First-principles data

At the HSE06 level, TiRuCoAl in Pmmm (remark: without LO-TO splitting) shows a highest phonon wavenumber at q = 0 (without LO–TO splitting) of 399 cm^-1.

According to r²SCAN, CoPd2NiSi4 in Pm (ε_biax = -3% in the (001) plane) has a near-Fermi-level density of states (DOS, window half-width ≈ 0.4 eV) of 0.265 states/eV per atom and a mean in-plane stress (negative in compression) of -11.01 GPa.